DFT-PBEsol run on TiCuTlTe3 in P21/m, (010)-oriented surface, 5.8 Å thick film finished: surface energy = 0.5 J/m2
DFT (r2SCAN) run on Ni2PdPtSi2 in P4mm, neutral Pd-on-Si antisite defect (next to 4 Ni, 4 Pd and 1 Pt), 24-atom host supercell finished: mean outward shift of the defect site's first shell of neighbours = 0.130 Å, largest shift of a host atom = 0.273 Å
hybrid DFT (HSE06) run on Rb2NaRhBr6 in P-3m1 finished: calculated widest gap near the Fermi level = 3.039 eV, calculated gap between filled and empty levels = 3.039 eV
hybrid DFT (HSE06) run on PdRh in P-3m1, (10-10)-oriented surface, 9.4 Å thick film finished: calculated band gap = 0.0 eV
DFT (LDA) run on Ga3Zn3Hf in R-3m (remark: doubtful: it includes the strain energy of another functional's geometry) finished: formation energy = -0.2 eV/atom
r²SCAN+rVV10 run on InCuS2 in R3m, neutral vacant S site (next to 3 Cu and 1 In), 28-atom supercell, referenced to the pure elements finished: formation energy = 1.4 eV
GW (G₀W₀@HSE06) run on Y2O2BrI in P4mm, Se incorporated on the Br sublattice, on 1 of 4 sublattice sites finished: calculated widest gap near the Fermi level = 2.894 eV, calculated gap between filled and empty levels = 2.162 eV
DFT-PBEsol run on L12 Pd3V, Sn incorporated on the Pd sublattice, on 1 of 24 sublattice sites (remark: not the ground state) finished: density of states within about 0.4 eV of the Fermi level = 0.989 states/eV per atom, spin polarisation near the Fermi level = 82.28 %, largest spin moment on one atom = 1.592 μB